Calculated properties

Compound; Symmetry; Theory; Result
NbMo₅N₃; P3m1; r²SCAN; "calculated density 9.293 g cm⁻³; mean nearest-neighbour (NN) spacing 2.147 Å; lattice parameter along the a axis 2.892 Å; unit-cell parameter c 15.16 Å; average of the 3 shortest interatomic distances from the Nb site 2.195 Å"
Sr₂FeWSe₆; Fm3̄m; GGA-PBEsol; "calculated density 6.166 g cm⁻³; mean nearest-neighbour (NN) spacing 2.655 Å; lattice parameter along the a axis 9.856 Å; average of the 6 shortest interatomic distances from the W site 2.486 Å"